Cr2Cs3Br9 (P63/mmc, #194) by r2SCAN+U+rVV10 => shear modulus of elasticity 8.9 GPa, Young's modulus of elasticity 22.4 GPa, Poisson's coefficient ν 0.26, ρ_calc 4.49 g/cm3, hydrostatic bulk modulus 15.4 GPa, universal anisotropy index A^U 0.26
Ga6Au2Ba (P4/mmm, #123) by r²SCAN => Ga 4p electron count per atom (filled states) 2.0, centroid of the occupied Ga 4p PDOS (EF = 0) -3.97 eV
ordered AuSb0.5As0.5 (R-3m, #166), 121Sb Mössbauer spectrum by r²SCAN => δ(Sb) relative to InSb -2.45 mm/s, quadrupolar coupling constant at the Sb nucleus -0.08 mm/s, principal EFG component Vzz at the Sb site 0.182 ×10²¹ V/m², EFG asymmetry parameter η at the Sb site 0.34
CdSmB5O10 (P21/c, #14) by r²SCAN => me* at 11° from c 0.63 m₀, me*[010] 0.72 m₀, CB effective mass me* at 11° from the a* direction 0.86 m₀